Calculated properties

Calculations on an ordered monolayer of the alkyne C6H10 (R-C≡CH → RCC* + ½ H2, R = butyl) on pristine (110) facet of W (4.04 molecules per square nanometre, with 2 in the computational cell) with optB88-vdW on rev-vdW-DF2 geometries (remark: this kind of calculation missed its lab check; such changes were mostly too negative; noisy by about 0.05 eV) yield a coating-induced work function change of -1.00 eV. With rev-vdW-DF2, we obtain for Ir(111) with one top-layer Ir atom replaced by Mo a perpendicular height of molybdenum measured from the outermost atoms of the clean surface of -0.01 Å, an off-center displacement of Mo of 0.01 Å, a shortest Mo–Ir distance of 2.64 Å, a Bader net atomic charge Q(Mo) of 1.01 e and a largest atomic displacement in the host lattice of 0.04 Å.